At the r2SCAN level, SrNiH₃ (Cmcm) shows a calculated density of 4.26 g/cc, a ΔE vs. competing phases of 17 meV/atom and an E_coh per atom of 3.15 eV per atom.
At the r2SCAN+rVV10 level, ordered ScSe₀.₇₅S₀.₂₅ (Pm3̄m) shows a calculated density of 4.77 g/cc, a ΔE vs. competing phases of 67 meV/atom, an E_coh per atom of 5.38 eV per atom and a density of states at the Fermi level of 0.57 per eV per atom.
According to r2SCAN, ScTa3O6 (R-3) has a calculated density of 8.38 g/cc, a ΔE vs. competing phases of 69 meV/atom, an E_coh per atom of 7.36 eV per atom and a density of states at the Fermi level of 0.13 per eV per atom.
At the r2SCAN level, V₅Ge₃ (P6₃/mcm) shows a calculated density of 6.85 g/cc, a ΔE vs. competing phases of 39 meV/atom, an E_coh per atom of 4.76 eV per atom and a density of states at the Fermi level of 0.69 per eV per atom.
At the r2SCAN+rVV10 level, Tm3S4 (Cmmm) shows a calculated density of 6.76 g/cc, a ΔE vs. competing phases of 5 meV/atom and a density of states at the Fermi level of 0.21 per eV per atom.
According to r2SCAN, SrFeCuAs₂ (Cccm) has a calculated density of 5.96 g/cc, a ΔE vs. competing phases of -18 meV/atom, an E_coh per atom of 3.86 eV per atom and a density of states at the Fermi level of 0.11 per eV per atom.
At the r2SCANh level, HgAl₂BiSbTe (Cm) shows a calculated density of 6.11 g/cc and a ΔE vs. competing phases of 93 meV/atom.
At the r2SCAN+U level, Bi₂FeScO₆ (Pc) shows a calculated density of 7.72 g/cc and a ΔE vs. competing phases of 27 meV/atom.
At the r2SCAN+U level, CrVO4 (C2/m) shows a calculated density of 4.08 g/cc.
At the r2SCAN+rVV10 level, SbAsSe₂S (P2₁/c) shows a calculated density of 4.79 g/cc, a ΔE vs. competing phases of 24 meV/atom and an E_coh per atom of 3.07 eV per atom.
At the r2SCAN level, YTa₂N₄ (Cmcm) shows a calculated density of 10.30 g/cc, a ΔE vs. competing phases of -86 meV/atom, an E_coh per atom of 7.17 eV per atom and a density of states at the Fermi level of 0.16 per eV per atom.
At the r2SCAN+rVV10 level, MgAl(BO₃)(CO₃) (P2/c) shows a calculated density of 3.34 g/cc, a ΔE vs. competing phases of 41 meV/atom and an E_coh per atom of 6.26 eV per atom.